single Sc atom on freestanding pristine monolayer 1T-TiS2 by RPBE on r2SCAN+rVV10 geometries (remark: not checked against measurements) → Eb for penetration through the sheet, from the landing site 2.53 eV
wet-etch step in which aqueous F⁻ breaks the Si-O bond of the SiO2 cluster model SiF3-OSi(OH)3, 3 further explicit waters, etchant at 1 mol/L, associative path by LC-ωPBE-D3(BJ)/SMD//B3LYP-D4 (remark: this method missed its lab check; no saddle was found, so a constrained structure stands in for it; in ωB97M-V/SMD it lies below a neighboring minimum, so is no barrier from that side) → first transition-state free energy referenced to the reactants at infinite separation (silicon–fluorine bond formation, 25 °C) 11.7 kJ/mol
amorphous In-Ga-Zn-O (In:Ga:Zn = 2:1:1), O atom (bonded to 1 In, 1 Ga and 1 Zn; to 2 In, 1 Ga and 1 Zn without the defect; 3.01 Å from the defect) at an O vacancy (charge +2; the missing O was bonded to 2 In and 1 Ga; nearest metals In at 2.2 Å, Ga at 2.7 Å, Zn at 2.7 Å, In at 2.7 Å and Zn at 3.0 Å) by LAK on r2SCAN geometries (remark: such values missed their lab check; a learned potential made the glass; the sign means little, as η is near 1) → ¹⁷O quadrupolar coupling constant C_Q -3.81 MHz
a-SiO2 with an OH site density of 4.1 sites/nm², reaction O-H* + Hf(NMe2)4 → O-Hf(NMe2)3* + HNMe2 (Hf(NMe2)4 = tetrakis(dimethylamido)hafnium) at a full inhibitor layer of 1,3-diisopropylimidazol-2-ylidene (bound by IiPr + H* → C9H17N2*; 0.7 per nm²), 1.45 nm² cell by optB88-vdW//r2SCAN+rVV10 (remark: not checked against measurements; from a constrained structure, not a true saddle; one patch of a glass that a learned potential made; the slab has a lower form) → apparent activation energy relative to the separated reactants -1.35 eV, activation energy from the adsorbed state 0.26 eV
clean ruthenium (0001) surface, reaction Ru(tmm)(CO)3 → Ru(tmm)(CO)2* + CO* (Ru(tmm)(CO)3 = tricarbonyl(trimethylenemethane)ruthenium) at a full inhibitor layer of pyridine (bound by pyridine → pyridine*; 2.5 per nm²), 1.57 nm² cell, gas at 10 Pa by transition-state theory on optB88-vdW//r2SCAN+rVV10 (remark: not checked against measurements; from a constrained structure, not a true saddle; the inhibitors move aside, over an unknown barrier; the top may be a constrained point on the way into the layer; with estimated vibrations) → log10 of the net turnover frequency in s⁻¹ at 150 °C, neglecting competing reactions -9.7, log10 of the net turnover frequency in s⁻¹ at 250 °C, neglecting competing reactions -8.2, log10 of the net turnover frequency in s⁻¹ at 350 °C, neglecting competing reactions -7.6
hydrogen interstitial (H_i) in amorphous Ga-Zn oxide with Ga:Zn = 5:1, mean over sites by DFT-r2SCAN (remark: a learned potential made the glass; not checked against measurements; the RPA puts such levels lower in energy; some of its traps are shallow in r2SCAN, and may ionise in a larger cell) → (+1/−1) level's depth below the conduction band minimum -0.41 eV, E_CBM − ε(+1/-1), with any energy-lowering hop made in each charge state -0.39 eV
HfZrO4 in Pc, Al on Hf's site next to a vacancy of O, polar orthorhombic phase, Hf and Zr in alternate (001) planes, charge -1, on the O site with 2 Hf at 2.13 to 2.25 Å and 2 Zr at 2.13 to 2.26 Å, atom: Hf with 6 O at 2.05 to 2.23 Å, 2.1 Å from the defect by HSE06 ΔSCF on r2SCAN geometries (remark: such values missed their lab check, which had only other elements; the frozen core may make Hf's shifts 10 to 20% too large) → ΔEB(Hf 4f) relative to the perfect crystal -1.23 eV
CHC adsorbed on O-precovered Rh(111) with 13.9 O atoms per nm², 1.01 nm² cell by rev-vdW-DF2 (remark: this method missed its lab check on clean surfaces) → formation energy w.r.t. CH4(g) + H2(g) 5.22 eV, ΔΔE_ads vs. clean surface (positive = weaker binding) 2.78 eV